{"compound": "amorphous Al2O3 sandwiched between Mo(110) electrodes with 6.2 additional O atoms/nm²", "system": "O atom (bonded to 3 Al at 1.95 to 2.02 Å and 2 Mo at 2.41 to 2.50 Å; 2.7 Å from the defect's centre; 2.2 Å into the amorphous Al2O3 from the electrode's outer plane) at an O vacancy (1.2 Å outside the electrode's outer plane) in a stack", "method": "PBEsol ΔSCF on r²SCAN geometries", "remark": "atoms' shifts narrowly missed their lab check; one small model of the interface; the stack has a lower, rebuilt form", "core-level O 1s binding-energy shift (relative to the same atom without the defect) [eV]": 0.09, "initial-state part of the O 1s shift (relative to the same atom without the defect) [eV]": 0.58, "final-state (screening) part of the O 1s shift (relative to the same atom without the defect) [eV]": -0.49}
{"compound": "amorphous In-Ga-Zn oxide (In:Ga:Zn = 2:2:1)", "system": "O atom (neighbours Ga at 1.88 Å (which has 4 O), Ga at 1.90 Å (4 O), In at 2.12 Å (6 O)), defect-free, quenched sample 7", "method": "r²SCAN ΔSCF", "remark": "not checked against measurements; a learned potential made the glass", "core-level O 1s binding-energy shift (relative to its element's mean in the defect-free film) [eV]": 0.59}
{"compound": "amorphous In-Ga-Zn oxide (In:Ga:Zn = 2:1:1)", "system": "O atom (neighbours Zn at 1.95 Å (which has 4 O), Zn at 2.01 Å (4 O), In at 2.04 Å (4 O), Zn at 2.34 Å (5 O); 3.06 Å from the defect) at an O vacancy (charge 0; the missing O was bonded to 3 In and 1 Zn; nearest metals Zn at 1.7 Å, In at 2.1 Å, In at 2.1 Å, In at 2.6 Å and In at 3.5 Å)", "method": "r²SCAN ΔSCF", "remark": "not checked against measurements; a learned potential made the glass", "core-level O 1s binding-energy shift (relative to its element's mean in the defect-free film) [eV]": -0.02}
{"compound": "amorphous indium-gallium oxide (3:1 In:Ga)", "system": "O atom (of a hydroxyl; neighbours Ga at 1.91 Å (which has 5 O), Ga at 1.95 Å (5 O); H at 0.978 Å; 0.98 Å from the defect) at interstitial H (charge +1; as a hydroxyl; nearest metals Ga at 2.4 Å, In at 2.5 Å, Ga at 2.5 Å, In at 2.6 Å and In at 3.3 Å)", "method": "HSE06 ΔSCF on r²SCAN geometries", "remark": "a learned potential made the glass; without the cell's charged background, about 0.2 eV higher per unit of positive charge", "core-level O 1s binding-energy shift (relative to its element's mean in the defect-free film) [eV]": 1.51}